DFT results

When Ti<sub>2</sub>Al<sub>3</sub>C<sub>4</sub> (P6<sub>3</sub>/mmc, No. 194) (+1% equibiaxial strain in (11-20)) is calculated with PET-MAD-S 1.6 (machine-learned potential), the E(ε) − E(0) is 2.417 meV/atom and the half-trace of the in-plane stress tensor (compression negative) is 3.508 GPa. When Mo<sub>2</sub>SSe<sub>2</sub>Te (P2<sub>1</sub>/m, No. 11) (+1.2% equibiaxial strain in (001)) is calculated with PET-OMAD-S+D3(BJ) (machine-learned potential), the E(ε) − E(0) is 3.488 meV/atom and the half-trace of the in-plane stress tensor (compression negative) is 2.390 GPa. We ran PET-OMAD-S (machine-learned potential) on Cu2ZnO4 (I41/a) (+1% biaxial strain in the (110) plane) and found that its E(ε) − E(0) is 1.043 meV/atom and its half-trace of the in-plane stress tensor (compression negative) is 1.692 GPa. When Ta<sub>5</sub>N<sub>6</sub> (P6<sub>3</sub>/mcm, No. 193) (uniaxially strained by +1% along [11-20]) is calculated with PET-OMAD-S (machine-learned potential), the E(ε) − E(0) is 1.333 meV/atom and the tension-positive uniaxial stress is 3.938 GPa. When CdHgTe2 (P3m1) (-2% uniaxial strain along [11-20]) is calculated with PET-OMAD-S (machine-learned potential), the E(ε) − E(0) is 1.502 meV/atom and the tension-positive uniaxial stress is -0.712 GPa. When Zn<sub>2</sub>SSe (P3m1, No. 156) (+3% (0001) biaxial strain, out-of-plane dimension fixed) is calculated with Stillinger-Weber (force field), the E(ε) − E(0) is 20.81 meV/atom and the half-trace of the in-plane stress tensor (compression negative) is 4.965 GPa. When Hf4CN (I-4m2) (-2.25% biaxial strain in the (001) plane, other dimensions held) is calculated with PET-OMat-S (machine-learned potential), the E(ε) − E(0) is 24.18 meV/atom and the half-trace of the in-plane stress tensor (compression negative) is -11.33 GPa. We ran r2SCAN on InBSb<sub>2</sub> (P-4m2, No. 115) (uniaxially strained by -1.5% along [001]) and found that its E(ε) − E(0) is 1.589 meV/atom and its tension-positive uniaxial stress is -1.278 GPa. When InGa<sub>2</sub>AlO<sub>6</sub> (R3, No. 146) (shear strain of +1.12% between the [0001] and [11-20] directions) is calculated with r2SCAN, the E(ε) − E(0) is 0.368 meV/atom and the shear stress component is 0.964 GPa. We ran PBE on Li<sub>2</sub>Zn<sub>2</sub>PAs (R3m, No. 160) (+1.2% equibiaxial strain in (0001)) and found that its E(ε) − E(0) is 1.801 meV/atom and its half-trace of the in-plane stress tensor (compression negative) is 1.578 GPa. When HfNiGeSi (Pm) (+2.4% biaxial strain in the (001) plane, other dimensions held) is calculated with PBEsol (remark: doubtful), the E(ε) − E(0) is 15.27 meV/atom. When CdSn2O5 (Cmcm) (-4.5% biaxial strain in the (001) plane) is calculated with PET-OMat-S (machine-learned potential), the E(ε) − E(0) is 45.13 meV/atom and the half-trace of the in-plane stress tensor (compression negative) is -11.23 GPa.